Within DFT-LDA, rutile-phase TiO$_{2}$ doped substitutionally with 1 La in place of Ti and interstitially with 1 H per 16 formula units (lowest-energy config. found, stress = 0, SG P1, ideal rutile axes, a ≤ b) (remark: the same calculation in PBEsol on the r2SCAN+rVV10 structure missed its lab check; the rutile cell is partly reconstructed; the rutile cell can't hold a distortion that may lower it) is found to have a clamped-ion permittivity ε$_{∞}$,a of 6.96, an optical dielectric constant along the b axis of 6.97 and an ε^∞_cc of 8.08. Within r2SCAN+rVV10, Al_5/c-TaN(100) (clean surface, distorted cubic substrate) (most stable structure located, not reacted with the substrate) (remark: this method missed its lab check; a larger cell may hold a lower, longer shape; the slab's magnetism may be an artefact; a soft, vacancy-free slab, unlike the real crystal) is found to have a per-atom dissociation energy of the supported cluster into isolated adatoms of 0.19 eV, a formation energy per atom with respect to bulk metal of 0.16 eV, a per-atom atomization energy of the supported cluster, to free atoms and the bare surface of 3.57 eV and an energy required to break up into separate 3- and 2-atom clusters on the surface of 0.28 eV. Within RPBE ΔSCF on r2SCAN+rVV10 geometries, an F atom (bonded to Si of the surface; one of 3 alike) of reacted NF3 (split into N (on Co and Si) and 3 × F (on Si)) on clean Si-Co-Si trilayer-terminated CoSi$_{2}$(111) (at a coverage of 0.91/nm²) (remark: not checked against measurements; other products may be lower) is found to have a F 1s binding energy plus the adsorbate-free surface's work function minus the 1s binding energy of F bonded to N in gaseous NF$_{3}$ of -4.73 eV. a peroxide defect formed by hole self-trapping (charge state +2) in amorphous In-Ga-Zn-O (In:Ga:Zn = 1:4:1) (in the few-Å vicinity of a VBM O atom, initially threefold coordinated (Ga 1.80 Å, In 2.07 Å, Zn 2.09 Å)) was studied in r2SCAN meta-GGA (remark: a learned potential made the glass; not checked against measurements, and a related check on crystals missed; a single hole may be bound too weakly; one site in one model; includes a lasting rearrangement of the glass), where its (+/2+) charge transition level below the CBM equals 1.37 eV and its (+/2+) charge transition level above the VBM equals 0.41 eV. interstitial O in non-crystalline In-Ga oxide of metal ratio In:Ga = 1:2 (mean value over the sites) was studied in r2SCAN meta-GGA (remark: a learned potential made the glass; not checked against measurements, and a related check on crystals missed), where its (2-/0) charge transition level above the VBM equals 0.74 eV. The $\mathrm{Ta_{Al}}$ defect in scandium trialuminide (Al$_{3}$Sc) (No. 221) was studied in RPBE (remark: not checked against measurements), where its relative formation energy of Ta (most stable site = 0) under extreme Al-rich conditions, at which a native defect forms at no energy cost equals 2.26 eV, its relative formation energy of Ta (most stable site = 0) under extreme Sc-rich conditions, at which a native defect forms at no energy cost equals 0.00 eV and its formation energy relative to the most stable Ta site, at the midpoint of the chemical potential range equals 0.78 eV. gaseous TaF5(PMe3) (name: pentafluoro(trimethylphosphine)tantalum) was studied in ωB97X-D3(BJ), where its zero point energy (ZPE) equals 3.447 eV. gaseous IrI4 (name: iridium tetraiodide) was studied in r2SCAN-D4//ωB97X-D3(BJ) (remark: not checked against measurements), where its vertical ionization energy equals 7.90 eV and its adiabatic ionization potential equals 7.79 eV. The $\mathrm{V_{C}}$–$\mathrm{P_{C}}$ pair in 4H-carborundum (4H polytype, charge 0, spin 1/2, on the hexagonal site of C and the quasi-cubic site of C, about Cs symmetry, nucleus: Si with 4 C at 1.88 to 1.89 Å, 3.11 Å from the atom with the most spin, mean of 2 alike) was studied in HSE06 hybrid DFT (remark: this charge is never the stable one; the isotropic part lacks core polarization), where its smallest-magnitude principal value of the ²⁹Si hyperfine tensor equals -8.92 MHz, its ²⁹Si hyperfine parameter A$_{2}$ (principal values ordered by magnitude) equals -8.99 MHz and its silicon-29 hyperfine interaction along the principal axis of strongest coupling equals -11.2 MHz. Within HSE06 on r2SCAN+rVV10 geometries, rs-Al$_{0.75}$Sc$_{0.25}$N with 2.08 cation% Gd (fully relaxed, single Al$_{35}$Sc$_{12}$GdN$_{48}$ SQS) (remark: this method missed its lab check; 4f levels left out) is found to have a computed E$_{g}$ (counting any defect levels) of 2.58 eV. interstitial O in amorphous Ga2O3 (at a site where it rests at charge 0 as a peroxide ion, with O bonded to Ga at 1.97 Å, Ga at 2.01 Å, and O bonded to Ga at 1.88 Å, Ga at 2.12 Å) was studied in HSE06 hybrid DFT (remark: a learned potential made the glass; not checked against measurements, and a related check on crystals missed; a single hole may be bound too weakly; one site in one model), where its (-/0) charge transition level below the CBM equals 1.30 eV, its (2-/-) charge transition level below the CBM equals 2.35 eV, its (-/0) charge transition level above the VBM equals 2.38 eV and its (2-/-) charge transition level above the VBM equals 1.33 eV. one Xe atom on suspended graphene with a hexagonal hexavacancy whose 6 edge carbons are substituted with N was studied in r2SCAN+rVV10 (remark: r2SCAN+rVV10 missed its lab check on the few such cases measured), where its energy at the top of the permeation barrier, measured from the gas-phase level equals 2.10 eV, its E(physisorbed system) − E(clean surface) − E(free adsorbate) equals -0.246 eV and its E$_{a}$ for membrane permeation (from the physisorbed state) equals 2.35 eV.